An O atom (bonded to 2 In, 1 Ga and 1 Zn; 3.71 Å from the defect) at an O vacancy (charge 0; the missing O was bonded to 2 In and 2 Zn; nearest metals In at 1.5 Å, Zn at 2.3 Å, In at 2.3 Å, Zn at 3.3 Å and Ga at 3.4 Å) in amorphous InGaZnO4 of low density (5.24 g/cm³) was studied in DFT-r2SCAN (remark: such values missed their lab check; a learned potential made the glass; the sign means little, as η is near 1), where its oxygen-17 quadrupolar coupling C_Q equals -1.58 MHz and its quadrupolar asymmetry parameter η_Q equals 0.94.